Calculations on a two-dimensional structure of Hf₂SnS₆ (space group P3̄1m) (2-layer) with r2SCAN+D3(BJ) yield an ionization potential of 6.92 eV.